Computed values

When W(NtBu)2(NMe2)2 adsorbed on bare bixbyite Y2O3(111) (coverage 0.52 per nm², intact) is calculated with r²SCAN+rVV10, the d_min(N_ads-Y_surf) is 2.48 Å, the d_min(H_ads-Y_surf) is 2.46 Å, the d_min(W_ads-O_surf) is 2.06 Å, the largest change in W-N bond length on adsorption is 0.201 Å, the largest change in C-N bond length on adsorption is 0.024 Å and the largest change in C-H bond length on adsorption is 0.018 Å.

When the reaction Nb-O + HCl → Nb-Cl + H-O of one molecule with one Nb-O bond in vitreous Nb2O5 (at one 1.87 Å bond picked for a low product, with the attacked Nb bonded to 5 O, and the leaving O to 2 Nb at an angle of 111° to the bond) is calculated with r²SCAN on r²SCAN+rVV10 geometries (remark: the same calculation in r2SCAN+rVV10 missed its lab check on reaction energies; a learned potential made the glass; other bonds change too; the search is unsure in glasses with a metal; the molecule splits at another bond first; the attacked bond doesn't fully break), the reaction energy ΔE referenced to the isolated molecule and the bare glass, negative if favorable is -0.63 eV.

When an N atom (bonded to 2 C and Si, and to Al of the surface) of intact adsorbed SiMe3(NMe2) on AlN(0001) with 75% F coverage relative to the top-layer Al sites (coverage 1.00 per nm²) is calculated with r²SCAN ΔSCF on r²SCAN+rVV10 geometries (remark: not checked against measurements; the slab has an unscreened polarization field; a bond of the surface opens), the binding-energy offset of the N 1s XPS peak from that of N bonded to 2 C and one Si in gas-phase N-(trimethylsilyl)dimethylamine is 1.83 eV, the initial-state contribution to ΔE_B(N 1s), referenced to the N site with one Si and 2 C neighbors in (CH3)3SiN(CH3)2(g) is 3.40 eV and the final-state (relaxation) part of the N 1s binding-energy shift vs N bound to 2 C and one Si in gaseous (dimethylamino)trimethylsilane is -1.57 eV.

We ran LAK on r²SCAN geometries on a Zn atom (bonded to 3 O; to 4 O without the defect; 1.63 Å from the defect) at an O vacancy with one H 3.9 Å away (charge -1; as H on metal; the missing O was bonded to 4 Zn; the metals nearest to the vacant site are Zn at 1.6 Å, Zn at 1.8 Å, Zn at 1.9 Å, Zn at 2.1 Å and Zn at 2.9 Å) in amorphous gallium zinc oxide with an atomic Ga:Zn ratio of 1:2 (remark: such values missed their lab check; a learned potential made the glass; it may ionize in a larger cell; metals trap two of the electrons, and in HSE06 such forms are almost never as stable as charge +1) and found that its zinc-67 quadrupolar coupling C_Q is -14.1 MHz.

We ran r²SCAN on migration of the C interstitial in palladium silicide (P-62m) (at the highest saddle for diffusion in three dimensions, C next to 2 Si and 3 Pd) and found that its lowest of the three local vibrational mode energies of C (host atoms fixed) is 61 meV, its C LVM energy (middle of 3 modes, fixed host) is 62 meV and its energy of the highest of the three local vibrational modes of C in a frozen host lattice is 75 meV.

When the reaction N2H4* → 2 NH2* on Ru(10-15) precovered with 2.2 tmm per nm² (1.35 nm² cell, tmm: trimethylenemethane) is calculated with rev-vdW-DF2 (remark: this method missed its lab check on clean surfaces' barriers; the layer has a lower arrangement that the search missed; counts from the reactant's rearranged layer; the search may have missed a lower arrangement of the layer), the E_a,rev (from separately adsorbed products) is 2.97 eV and the transition-state energy relative to that on the clean surface, both referenced to the gas phase is 0.43 eV.

When an O atom (bonded to 4 Zn at 1.88 to 2.09 Å) in amorphous In-Zn oxide (In:Zn = 1:5) (defect-free, quenched sample 4) is calculated with LAK on r²SCAN geometries (remark: such values missed their lab check; a learned potential made the glass), the C_Q(¹⁷O) is 2.98 MHz.

When the reaction [Co(C3H2O4)(H2O)4]⁺ + C3H2O4²⁻ ⇌ [Co(C3H2O4)2(H2O)2]⁻ + 2 H2O in aqueous solution (ligand, in any protonation state: malonate) is calculated with ωB97M-V/SMD//B3LYP-D4 with no outer waters (remark: this method missed its lab check; the method's mean absolute error on like measurements is 9.3 log units), the log10 of the stability constant at 25 °C is 21.9 and the standard Gibbs free energy of reaction at 25 °C is -125.2 kJ/mol.

We ran r²SCAN+rVV10//rev-vdW-DF2 on the reaction Ni(Me-amd)2* + H* → Ni(Me-amd)* + HMe-amd* on Ni/Si-terminated NiSi(111) precovered with 2.6 H per nm² (1.54 nm² cell, HMe-amd: N,N'-dimethylacetamidine, Me-amd: N,N'-dimethylacetamidinate) (remark: the same calculation in rev-vdW-DF2 missed its lab check on clean surfaces' barriers; the clean surface's cell may differ in width) and found that its transition-state energy relative to that on the clean surface, both referenced to the gas phase is 0.18 eV.

We ran r²SCAN on an O atom (bonded to 3 Ga; 2.93 Å from the defect) at an O vacancy (charge +2; the missing O was bonded to 3 Ga; nearest metals Ga at 2.4 Å, Ga at 2.8 Å, Ga at 2.9 Å, Ga at 3.2 Å and Ga at 3.3 Å) in amorphous indium gallium zinc oxide with an atomic ratio of In:Ga:Zn = 1:4:1 (remark: not checked against measurements; a learned potential made the glass; includes a lasting rearrangement of the glass; without the cell's charged background, about 0.2 eV higher per unit of positive charge; with the core hole its sign may differ) and found that its O 1s BE shift (initial state only) vs. mean O BE of the defect-free film is 0.38 eV and its initial-state contribution to the O 1s binding energy shift, referenced to the same atom with no defect present is -0.27 eV.

When an O atom (bonded to 1 In, 1 Ga and 2 Zn; 3.04 Å from the defect) at an O vacancy holding one H (charge -1; as H on metal; the missing O was bonded to 1 Ga and 2 Zn; nearest metals Zn at 1.6 Å, Ga at 1.6 Å, Zn at 2.6 Å, Zn at 2.7 Å and Zn at 3.4 Å) in amorphous indium gallium zinc oxide with an atomic ratio of In:Ga:Zn = 2:1:1 is calculated with r²SCAN (remark: not checked against measurements; a learned potential made the glass; it may ionize in a larger cell; metals trap two of the electrons, and in HSE06 such forms are almost never as stable as charge +1; without the cell's charged background, about 0.2 eV higher per unit of positive charge; with the core hole its sign may differ), the O 1s BE shift (initial state only) vs. mean O BE of the defect-free film is 0.23 eV and the initial-state contribution to the O 1s binding energy shift, referenced to the same atom with no defect present is -0.12 eV.

When the decomposition of chemisorbed or physisorbed CH3CC to surface-bound CH2CC and H on Co/Si-terminated CoSi2(110) is calculated with rev-vdW-DF2 (remark: not checked against measurements), the reaction energy at infinite separation of the adsorbed species is 0.35 eV.

When one CH4 molecule on freestanding 1H-MoS2 monolayer with a one-ring vacancy cluster of three Mo and three S atomic columns (in its physisorption well) is calculated with r²SCAN+rVV10 (remark: the well may be in a higher spin state; the molecule can also react with the sheet), the largest sheet-atom displacement is 0.04 Å and the total magnetic moment μ_tot (spin contribution) is 0.00 μB.

We ran HSE on Si dangling bond back-bonded to one Ge, one O and one Si near the interface of HfO2/SiO2 on Si0.75Ge0.25(001) pseudomorphically strained to Si (0.6 Å into the Si0.75Ge0.25 from interface 1, the upper (001) face of Si0.75Ge0.25 against SiO2, total charge +1, reaction: Si-H → H in one of that atom's back bonds) (remark: one path at one site in one model; the end is hardly a minimum; this method missed its lab check) and found that its reverse activation energy is 0.02 eV.

We ran r²SCAN on Hf replacing Si at a full screw dislocation in silicon (Fd-3m) (Burgers vector 1/2⟨110⟩, line along ⟨110⟩, core structure: glide set, reconstructed with a double period, one defect per 15.4 Å of line) and found that its nearest-neighbour distance of Hf in the bulk, charge state 0 is 2.58 Å, its Löwdin charge of Hf in the bulk, charge state 0 is 0.87 e and its ΔV_rel (bulk, q = 0) is 14.7 Å^3.

We ran rev-vdW-DF2 on the reaction SiH3CH3* → SiH2CH3* + H* on Si-terminated Mo3Si(110) precovered with 3.7 PF3 per nm² (1.35 nm² cell) (remark: the saddle has no imaginary mode on a rigid slab; the layer rearranges into a higher form than its reference, and a lower one may exist) and found that its Si-H bond length in the transition state (breaking bond) is 1.64 Å, its net adsorbate charge at the transition state from Bader analysis is -0.37 e and its ZPE correction to E_a,fwd is -0.04 eV.

We ran HSE on the (Sc_Zr–Y_Zr) defect complex in m-zirconia (charge -1, spin 1/2, about C1 symmetry, nucleus: Sc with 7 O at 2.08 to 2.28 Å, part of the defect, 2.15 Å from the atom with the most spin) (remark: not checked against measurements; this charge is never the stable one) and found that its e²qQ/h of ⁴⁵Sc is 7.18 MHz and its asymmetry parameter η is 0.52.

We ran BEEF-vdW on rescaled rev-vdW-DF2 geometries on Sb in place of one Mo atom 2.5 Å below the Mo(111) surface (remark: the same calculation in rev-vdW-DF2 missed its lab check on pure metals) and found that its substitution energy E_sub with SbH3 gas minus 3/2 H2 as the Sb reservoir and solid Mo as the Mo reservoir is 0.03 eV and its segregation energy E_seg with respect to the same type of site at a depth of 5.2 Å (negative if this site is favoured) is 0.26 eV.

We ran LAK on r²SCAN geometries on an O atom (bonded to 2 Ga and 1 Zn; 3.34 Å from the defect) at interstitial H (charge +1; as a hydroxyl; nearest metals Ga at 2.5 Å, Ga at 2.5 Å, Zn at 2.9 Å, In at 3.0 Å and In at 3.9 Å) in amorphous indium gallium zinc oxide with an atomic ratio of In:Ga:Zn = 1:2:1 (remark: such values missed their lab check; a learned potential made the glass; the sign means little, as η is near 1) and found that its C_Q(¹⁷O) is -4.73 MHz.

When Au on Si's site in 4H-SiC (P63mc) (4H polytype, charge -1, spin 1, on the hexagonal site of Si, about Cs symmetry, nucleus: C with 4 Si at 1.87 to 1.89 Å, 4.78 Å from the atom with the most spin, mean of 2 alike) is calculated with r²SCAN on HSE06 geometries (remark: the ground state is unsure; in a test radical the isotropic part was over 25% off the all-electron value), the ¹³C Fermi contact term a is 9.76 MHz and the dipolar ¹³C hyperfine coupling constant T (A∥ = a_iso + 2T) is 1.81 MHz.

When Ag on Hf's site in HfZrO4 (Pc) (polar orthorhombic phase, Hf and Zr in alternate (001) planes, charge -2, spin 1/2, about C1 symmetry, nucleus: Ag with 5 O at 2.10 to 2.43 Å, part of the defect and with the most spin) is calculated with DD-PBE0 on HSE06 geometries (remark: transition-metal guests' couplings missed their lab check; the orbital term is left out, and may be large), the isotropic hyperfine coupling constant of ¹⁰⁷Ag is 108 MHz and the anisotropic ¹⁰⁷Ag hyperfine constant b (A_∥ = a + 2b) is 34.9 MHz.

When the aqueous equilibrium [Cr(C2H8N2)(H2O)4]³⁺ ⇌ [Cr(C2H8N2)(OH)(H2O)3]²⁺ + H⁺ (ligand, in any protonation state: ethylenediamine) is calculated with PBE0-D3(BJ)/SMD//B3LYP-D4 with no outer waters and a literature proton hydration energy (remark: the same calculation in ωB97M-V/SMD missed its lab check; the method's mean absolute error on like measurements is 4.1 log units), the acid dissociation exponent at 25 °C is -1.3.

When an O atom (bonded to 2 In and 1 Ga; 2.80 Å from the defect) at an O vacancy holding one H (charge -1; as H on metal; the missing O was bonded to 2 In and 2 Zn; nearest metals Zn at 1.9 Å, In at 2.1 Å, Zn at 2.7 Å, In at 3.0 Å and Ga at 3.2 Å) in amorphous indium gallium zinc oxide with an atomic ratio of In:Ga:Zn = 1:1:2 is calculated with r²SCAN (remark: such values missed their lab check; a learned potential made the glass; metals trap two of the electrons, and in HSE06 such forms are almost never as stable as charge +1), the C_Q(¹⁷O) is 4.14 MHz and the electric field gradient asymmetry parameter is 0.33.

When a Ga atom (bonded to 4 O; 2.99 Å from the defect) at an O vacancy (charge 0; the missing O was bonded to 2 In and 1 Ga; nearest metals In at 1.5 Å, Ga at 1.7 Å, Zn at 2.5 Å, In at 2.7 Å and Ga at 3.0 Å) in amorphous InGaZnO4 of low density (4.75 g/cm³) is calculated with LAK on r²SCAN geometries (remark: such values missed their lab check; a learned potential made the glass; includes a lasting rearrangement of the glass), the ⁷¹Ga quadrupole coupling constant (C_Q) is 11.9 MHz.

When a shorted capacitor of polar (Pca21) Hf0.5Zr0.5O2 (001) between Mo(110) electrodes (8 cation planes thick, ordered alloy, bcc Mo strained to fit the film, abrupt single-domain model, polarization counted from cubic fluorite, with 1/2 F added for each outermost cation at its top interface, polarized toward the top interface) is calculated with r²SCAN+rVV10 (remark: not checked against measurements), the electric field across the film thickness (negative when opposing the polarisation) is 1.5 MV/cm.

We ran HSE06 on r²SCAN+rVV10 geometries on the Fe-for-Ti substitution complexed with V_O at a tetragonal BaTiO3 180° DW (wall plane (100)) (with a and b clamped to SrTiO3, charge +1, defect at (0.5, 0.5, 0.5) and (0.5, 0, 0.5) of the non-polar parent's cell, one defect per 65 Å² of wall, wall moving held flat) (remark: not checked against measurements; sensitive to the k-mesh; uncorrected for its images' field, which can attract the wall; may not be converged with the cell's length) and found that its energy barrier for the domain wall to step through the defect in the easier direction is 0.245 eV, its barrier to the wall stepping through the defect in the less favorable direction is 0.245 eV, its E_a for domain-wall motion past the defect (overall, easy direction) is 0.423 eV and its ΔE_barrier for the DW to pass the defect, overall, harder direction is 0.423 eV.

We ran DD-RSH-CAM on the point defect Zr_Ga in AlGa3P4 (P-43m) (an ordered alloy) (remark: this method missed its lab check on levels) and found that its 0–0 transition energy for hole capture starting from charge state 0 is 1.51 eV, its Franck-Condon shift d_FC for capture of a hole by a center of charge 0 is 0.11 eV, its emission maximum assuming radiative hole capture by a center of charge 0 is 1.40 eV and its PL band width W(300 K) for hole capture by the 0 state is 0.18 eV.

When the clean m-HfO2(-111) surface with an adsorbed Re_4 cluster (unreacted with the surface) is calculated with rev-vdW-DF2 (remark: the same calculation in r2SCAN+rVV10 missed its lab check; rests on an intact structure that is metastable against reacting with the surface), the energy of the heaped or upright form relative to the flat-lying form is 0.37 eV.

When the ligand transfer F* + GeCl4 → Cl* + GeFCl3, which hands Cl to a top La atom (originally bonded to 9 F) on LaF3 surface with (0001) orientation (1.33 nm² cell) is calculated with RPBE//r²SCAN+rVV10 (remark: not checked against measurements; other bonds change too), the adsorption energy of the unreacted molecule (negative = exothermic) is 0.64 eV, the ΔE_rxn (separated reactants → separated products) is 0.16 eV, the reaction energy before product desorption, relative to the separated reactants is 0.54 eV and the reaction energy of the product desorption step is -0.39 eV.

When the reaction IrF* → Ir* + F* on Al/Ir-terminated IrAl(110) precovered with 15.6 Al per nm² (1.02 nm² cell) is calculated with r²SCAN+rVV10//rev-vdW-DF2 (remark: the same calculation in rev-vdW-DF2 missed its lab check on clean surfaces' barriers; no saddle, as the path falls straight to the products), the top of the proposed energy profile, referenced to the adsorbed reactant is 0.24 eV.

We ran r²SCAN with HSE06 band edges + a hydrogenic model with r²SCAN's band mass on the point defect Li_i in tetragonal barium titanate (in the growth that favours it most, with chemical potentials relative to the elements of -0.43 eV for Li) (remark: the perfect host is probably unstable at 0 K; a lower state may be missing; not checked against measurements) and found that its formation energy at the VBM for charge state 0 is 1.08 eV.

When an O atom (of a hydroxyl; neighbours Ga at 1.89 Å (which has 4 O), Ga at 2.10 Å (6 O); H at 0.967 Å; 0.97 Å from the defect) at interstitial H (charge -1; as a hydroxyl; nearest metals Ga at 2.4 Å, Ga at 2.5 Å, Ga at 2.8 Å, Ga at 3.0 Å and Ga at 3.2 Å) in amorphous gallium zinc oxide with an atomic Ga:Zn ratio of 5:1 is calculated with r²SCAN ΔSCF (remark: a learned potential made the glass; metals trap two of the electrons; includes a lasting rearrangement of the glass; without the cell's charged background, about 0.2 eV higher per unit of positive charge), the O 1s core-level binding energy shift relative to the O average in the defect-free film is 0.70 eV.